First-principles data

Formula; Symmetry; Functional; Theoretical E_g [eV]
Cs2PdH2; I4/mmm; r2SCAN meta-GGA; 1.61